Cs2SrAu2Bi2 in I41/amd / r2SCAN+rVV10 / density 7.12 g cm⁻³ / decomposition energy ΔE$_d$ (compound minus competing phases) 208 meV atom⁻¹ / cohesive energy (E$_{coh}$) 2.77 eV/atom / DOS at E$_F$ 0.16 per eV per atom